| Formula | Space group | Case | Method | Result |
|---|---|---|---|---|
| CaSn₂O₅ | P1̄, No. 2 | at 600 K | r2SCAN | lattice thermal conductivity (a) 2.3 W/(m K); lattice thermal conductivity (b) 1.9 W/(m K); lattice thermal conductivity (c) 1.8 W/(m K) |
| Sr3Cr(BO3)3 | R-3 | at 300 K | r2SCAN+U | lattice thermal conductivity (a) 2.8 W/(m K); lattice thermal conductivity (b) 2.8 W/(m K); lattice thermal conductivity (c) 3.9 W/(m K) |
| Mg₃Nb₂O₈ | Cmce, No. 64 | at 600 K | r2SCAN | lattice thermal conductivity 4.5 W/(m K); isotopically pure lattice thermal conductivity 4.5 W/(m K); lattice thermal conductivity in 100 nm grains 3.5 W/(m K); lattice thermal diffusivity 1.4 mm²/s; isochoric heat capacity 3.16 MJ/(m³ K); heat capacity weighted anharmonic linewidth percent of frequency 4.0 |
| Ba₃Sr₉Al₄O₁₆F₄ | P422, No. 89 | at 300 K | r2SCAN | lattice thermal conductivity 2.0 W/(m K); isotopically pure lattice thermal conductivity 2.0 W/(m K); lattice thermal conductivity in 100 nm grains 1.7 W/(m K); lattice thermal diffusivity 0.87 mm²/s; isochoric heat capacity 2.33 MJ/(m³ K); heat capacity weighted anharmonic linewidth percent of frequency 3.1 |
| LiLuW₂O₈ | P2/c, No. 13 | at 300 K | r2SCAN | lattice thermal conductivity (a) 3.2 W/(m K); lattice thermal conductivity (b) 1.8 W/(m K); lattice thermal conductivity (c) 2.4 W/(m K) |
| SrMn₂(P₂O₇)₂ | P1̄, No. 2 | at 600 K | r2SCAN+U | lattice thermal conductivity (a) 2.0 W/(m K); lattice thermal conductivity (b) 1.8 W/(m K); lattice thermal conductivity (c) 1.4 W/(m K) |
| lutetium titanate | C2/m, No. 12 | at 600 K | r2SCAN | lattice thermal conductivity (a) 3.2 W/(m K); lattice thermal conductivity (b) 2.8 W/(m K); lattice thermal conductivity (c) 2.9 W/(m K) |
| W₃MoSe₈ | P6̄m2, No. 187 | at 600 K | r2SCAN+rVV10 | lattice thermal conductivity 18 W/(m K); isotopically pure lattice thermal conductivity 19 W/(m K); lattice thermal conductivity in 100 nm grains 10 W/(m K); lattice thermal diffusivity 9.4 mm²/s; isochoric heat capacity 1.96 MJ/(m³ K); heat capacity weighted anharmonic linewidth percent of frequency 0.51 |